Computed values

Compound & Symmetry & System & Theory & Remark & ω_max(Γ) [cm^-1] \\
\hline
NaLiVNbS6 & R3, No. 146 & - & MACE-MPA-0 (machine-learned potential) & without LO-TO splitting & 388 \\
KMgSb & P4/nmm & on the lattice of KMgBi & DFT-r2SCAN & without LO-TO splitting & 260 \\